We ran r2SCAN meta-GGA on CoSn in P6_3/mmc and found that its bulk modulus is 116 GPa.

When LuFeB2 in Pnma is calculated with r2SCAN meta-GGA, the bulk modulus is 153 GPa.